{"formula": "orthorhombic Ti3Sn", "xc": "DFT-PBE", "DOS within ~0.2 eV of E_F [states/eV per atom]": 0.934}
{"formula": "SnGe", "sg": "R-3m", "case": "(0001) surface, 21.5 Å film, hydrogen-capped", "xc": "DFT-r2SCAN", "DOS within ~0.2 eV of E_F [states/eV per atom]": 0.021}
{"formula": "In2PSb", "sg": "R-3m", "case": "(11-20) surface, 6.0 Å film", "xc": "DFT-PBE", "DOS within ~0.2 eV of E_F [states/eV per atom]": 0.678}
{"formula": "tetragonal CoRuAl2 intermetallic", "sg": "P4/mmm, #123", "case": "(110) facet, 6.2 Å thick film", "xc": "PW91", "DOS within ~0.2 eV of E_F [states/eV per atom]": 1.063}
{"formula": "tetragonal TiNbRuAl2 intermetallic", "sg": "I4mm, #107", "case": "(110) facet, 6.5 Å thick film", "xc": "DFT-PBEsol", "DOS within ~0.2 eV of E_F [states/eV per atom]": 0.626}
{"formula": "orthorhombic Ag2NiSn intermetallic", "sg": "Pmn2_1, #31", "xc": "DFT-PBEsol", "DOS within ~0.2 eV of E_F [states/eV per atom]": 0.452}
{"formula": "monoclinic ZrTi3N4 (zirconium titanium nitride)", "sg": "C2/m, #12", "case": "(010) facet, 7.7 Å thick film", "xc": "DFT (LDA)", "DOS within ~0.2 eV of E_F [states/eV per atom]": 0.530}
{"formula": "orthorhombic MnFeCo2 intermetallic", "sg": "Imm2, #44", "case": "(010) facet, 8.0 Å thick film", "xc": "DFT-PBE", "DOS within ~0.2 eV of E_F [states/eV per atom]": 0.938, "spin polarization around the Fermi energy [%]": -23.75, "maximum local spin moment [Bohr magnetons]": 3.464}
{"formula": "hexagonal TiCoSi (titanium cobalt silicide)", "sg": "P-62m, #189", "xc": "DFT-PBE", "DOS within ~0.2 eV of E_F [states/eV per atom]": 0.714}
{"formula": "TiMo4", "sg": "I4/m", "case": "(110) surface, 10.0 Å film", "xc": "DFT-PBE", "DOS within ~0.2 eV of E_F [states/eV per atom]": 0.981}
{"formula": "orthorhombic ZrTa2C3 (zirconium tantalum carbide)", "sg": "Immm, #71", "case": "(001) facet, 19.3 Å thick film", "xc": "DFT-PBE", "DOS within ~0.2 eV of E_F [states/eV per atom]": 0.302}
{"formula": "orthorhombic TaVN2 (tantalum vanadium nitride)", "sg": "Imm2, #44", "case": "(100) facet, 7.2 Å thick film", "xc": "DFT-PBE", "DOS within ~0.2 eV of E_F [states/eV per atom]": 0.701}
{"formula": "cubic CoAl3 intermetallic", "sg": "Pm-3m, #221", "xc": "DFT-PBE", "DOS within ~0.2 eV of E_F [states/eV per atom]": 0.373}
{"formula": "trigonal Zr2NbN3 (zirconium niobium nitride)", "sg": "P-3m1, #164", "case": "(10-10) facet, 5.6 Å thick film", "xc": "DFT-PBE", "DOS within ~0.2 eV of E_F [states/eV per atom]": 0.680}
{"formula": "rhombohedral Hg2AsI", "sg": "R3m, #160", "xc": "DFT-PBE", "DOS within ~0.2 eV of E_F [states/eV per atom]": 0.053}
{"formula": "Heusler LiPd2Ge", "sg": "Fm-3m", "case": "(110) surface, 8.5 Å film", "xc": "WC", "DOS within ~0.2 eV of E_F [states/eV per atom]": 0.391}